Simulation summary

HSE06+BSE predicts that HgB2C8N8 (P-3m1, no. 164) has a binding energy E_bind of the lowest momentum-direct exciton of 1.963 eV and a refractive index at 589 nm including excitonic effects of 1.652.

DFT-PBEsol gives defect chalcopyrite cobalt thiogallate (spins up-up-down) a maximum spin magnetic moment on a single atom of 2.106 μB and a total energy relative to the calculation initialised with parallel magnetic moments of -9.968 meV per Co atom.

DFT-PBEsol gives intermetallic Ga2Mg5Bi (I4/mmm, no. 139) (-0.8% biaxial strain in the (001) plane) an average volume per atom of 21.3 Å³ per atom.

MACE-MPA-0+D3(BJ) (machine-learned potential) gives AgGa4AlSe8 (silver gallium aluminum selenide) (P-42m, no. 111) an average volume per atom of 24.2 Å³ per atom.

hybrid DFT (HSE06) gives Sn2Ge5Se7 (R-3m, no. 166) (-1.5% biaxial strain in the (0001) plane) a calculated electronic band gap of 0.00 eV.

HISS predicts that La3CuZrS7 (lanthanum copper zirconium sulfide) (P63, no. 173) (+2.4% biaxial strain in the (10-10) plane, other dimensions held) has a calculated electronic band gap of 3.28 eV.

hybrid DFT (HSE06) predicts that LiAlO2 (P63/mmc) (at 12 GPa) has a cell parameter a of 2.790 Å, a c of 10.70 Å, a density ρ of 3.036 g/cm^3, an average nearest-neighbor distance of 1.745 Å, a d_min(O–first shell) of 1.699 Å and a longest O bond length in the first coordination shell of 1.883 Å. Experimentally, LiAlO2 (γ, P41212) at ambient pressure has a density of 2.61 g/cm³ (theoretical (X-ray) density, from crystallographic data).

SevenNet-0 (machine-learned potential) gives intermetallic CoRu8 (I4/mmm, no. 139) (remark: without LO-TO splitting) a maximum zone-center phonon frequency (no LO-TO splitting) of 207 1/cm.